Calculated properties

crystal & symmetry & case & theory & result & measured \\
\hline
In$_{3}$P$_{2}$As & I$\bar{4}$m2 & (1 0 0) surface, 4.3 Å thick film & HSE & EA 3.28 eV & - \\
MgSnN2 & R3m & - & GGA-PBEsol & a 3.409 Å; c-axis lattice parameter 16.83 Å; density ρ 5.028 g/cc; mean nearest-neighbour distance 2.050 Å; shortest interatomic distance d$_{min}$ 1.997 Å & - \\
Cd3SSeTe & P3m1 & neutral Se vacancy, under -1.5% of biaxial strain in the (0001) plane (on the ordered crystal's own axes), 24-atom cell & GGA-PBEsol & average outward displacement of the defect's nearest neighbors -0.264 Å; maximum atomic displacement in the host lattice 0.855 Å & - \\
A15 Nb$_{3}$Sn & Pm$\bar{3}$n & Sb substituting for Sn (Sb$_{\mathrm{Sn}}$), 12.5% Sb doping & GGA-PBE & a 5.312 Å; average nearest-neighbor distance at the 12-coordinate dopant site 2.958 Å; relative change in volume per atom -0.210 % & - \\
Sc$_{2}$Ni$_{2}$Sn & P4/mbm & (1 0 0) surface, 10.5 Å thick film & LDA & WF 3.47 eV & - \\
InP & - & (110) slab, approximately 10 Å thick & AM05 & ionization potential 5.09 eV & - \\
In$_{2}$AlAs$_{3}$ & Cm & - & PET-MAD-S 1.6+D3(BJ) (machine-learned potential) & volume per atom 26.0 Å3/atom & - \\
B1 NbC & - & (0 0 1) surface, 13.5 Å thick film & GGA-PBE & specific surface energy 1.36 J/m^2 & NbC (Fm-3m): mean surface energy 2.35 J/m² \\